Compound; Space group; Method; Remark; Formation energy [eV atom⁻¹]
Zr3PdNiCuAl3; P-6; TM; doubtful: it includes the strain energy of another functional's geometry; -0.60